Calculated properties

reaction Ti(CH3)Cl3* → Ti(CH3)Cl2* + Cl* on Al-terminated γ-TiAl(110) precovered with 19.0 Ti per nm², 1.37 nm² cell
functional: rev-vdW-DF2
remark: the surface itself rearranges; the layer rearranges into a lower form than its reference
transition-state Ti–Cl bond length for the bond being broken: 3.85 angstrom
ν_imag of the transition state (magnitude, slab frozen): 33 cm^-1
ZPE correction to the forward barrier: 0.00 eV